compound & space group & case & theory & result \\
\hline
cubic PbZrSr2O6 & Fm-3m & - & PBE & hole mass (harmonic mean over directions) 1.321 m_e \\
rhombohedral Co4FeCrGe2 & R-3m & - & PET-OMat-S (machine-learned potential) & elastic constant C44 65.37 GPa \\
GaAl3O6 & R-3 & -1.5% uniaxial strain along [0001] & PBEsol & energy relative to the unstrained cell 2.100 meV/atom; uniaxial stress, positive in tension -4.401 GPa \\
tetragonal ZrAl2BaO6 & P4/mmm & - & PBEsol & lattice constant a 3.744 Å; lattice constant c 7.460 Å; density 6.010 g/cm³; mean distance to the nearest neighbour 1.998 Å; shortest distance from O to its first shell of neighbours 1.807 Å; longest distance from O to its first shell of neighbours 1.923 Å \\